We ran GGA-PBEsol on Rb2SeCl4IBr (space group I4mm) (remark: doubtful: the cell and its end members may not have kept one structure) and found that its ΔE_mix vs. I4/mmm Rb2SeCl4Br2 and I4/mmm Rb2SeCl4I2 is 3.978 meV atom⁻¹.